Simulation summary

When CdSiP₂ chalcopyrite is calculated with r2SCAN, the incompressibility is 84 GPa. In experiments on CdSiP2 (I-42d), the bulk modulus is 97 GPa (chalcopyrite).

We ran rVV10 on a neutral Se vacancy (site 2 of 2) in ZrSe2 (space group P63/mmc) (36-atom cell, Se-rich) and found that its formation energy E_f is 1.84 eV.

We ran OFR2 on Au substituting for Pd in MnFe5PtPd (space group Amm2) (1 in 4) (remark: doubtful: it includes the strain energy of another functional's geometry) and found that its ΔE_sub is 0.40 eV.

We ran rev-vdW-DF2 on a two-dimensional structure of CoMnS₂ (space group P-4m2) (1 monolayer) and found that its workfunction is 5.08 eV.

We ran HSE06 on a (10-10)-oriented surface of Y₃Sb₂S (space group P-3m1) (10.8 Å thick film) and found that its calculated bandgap energy is 0.00 eV.

When Zn₅Pd₆Mg (space group Cmmm) is calculated with r²SCAN+D3(BJ), the volume is 13.9 Å3/atom.

We ran SOGGA on a S substitutional on Te in Al₂CuAgTe₄ (space group I-4) (1 in every 16 substituted) (remark: doubtful: it includes the strain energy of another functional's geometry) and found that its ΔE_sub is -0.70 eV.

We ran HSE06 on a neutral missing Cr atom in TiGaCr₃Se₈ (space group R3m) (26-atom simulation cell) (remark: doubtful: the moment doesn't fit the electron count, so bands are partly filled on this k-mesh) and found that its calculated max. energy gap near EF is 0.455 eV, its calculated HOMO-LUMO energy gap ΔEHL is 0.000 eV, its total spin moment ms of the cell is 12.75 μ_B and its largest local magnetic moment (spin contribution) is 3.147 μ_B.

We ran HISS+SOC on a (010)-oriented surface of BiBa₂KO₅ (space group Immm) (12.9 Å thick film) and found that its ionization energy is 6.19 eV.

When a neutral missing Ni atom (next to 9 Co and 3 Ni) in Ni₃Co₁₃ (space group Amm2) (32-site supercell, μ_Ni at the Ni-rich limit) is calculated with SevenNet-0 (machine-learned potential), the formation energy E_f is 1.07 eV.

We ran r2SCAN on a neutral O vacancy (next to 2 Al and 1 Fe) in FeAlO4 (space group I41md) (36-atom cell) (remark: not the ground state) and found that its total spin moment ms of the cell is 18 μ_B and its largest local magnetic moment (spin contribution) is 2.968 μ_B.

We ran r2SCAN on Cu₁₀ZrSc (space group Pmmm) and found that its density of electronic states g(E) within roughly 0.4 eV on either side of the Fermi level is 0.619 states/eV per atom.